Calculated properties

When cubic Y$_2$Ir$_2$O$_7$ [Fd$\bar{3}$m] is calculated with r²SCAN, the calculated density is 8.52 g/cm3, the E$_{hull}$ (compound itself excluded from the hull) is -26 meV per atom, the crystal binding energy relative to isolated atoms is 6.14 eV atom⁻¹ and the N(E$_F$) is 0.24 per eV per atom.